Simulation summary

bulk Cu2O in Pn-3m, etch reaction 1/2 Cu2O(s) + HCl(g) + 2 CO(g) → CuCl(CO)2(g) + 0.5 H2O(g) / RPBE//r2SCAN+rVV10 (remark: only r2SCAN+rVV10 has a lab check's verdict) / overall ΔE per removed atom: -1.25 eV